compound & symmetry & case & method & result \\
\hline
Ta5As2P3 & No. 187 & neutral Ta vacancy (site 3 of 3), 30 atoms per supercell & r²SCAN & average nearest-neighbor outward relaxation at the defect site -0.019 Å; largest displacement of a host atom 0.052 Å \\
LaYPt2 & Amm2 & (010) surface, 7.6 Å film & HISS & calculated E_gap 0.00 eV \\